[rev-vdW-DF2] NH2NH on Cl/Ir(111) at an Cl precoverage of 7.8 atoms/nm², A = 1.03 nm² (remark: the search may have missed a lower arrangement of the layer): closest N(ads)–Ir(surf) contact = 2.09 angstrom, longest nitrogen-hydrogen bond length in the adsorbate = 1.05 angstrom, nitrogen–nitrogen bond length in the adsorbate = 1.43 angstrom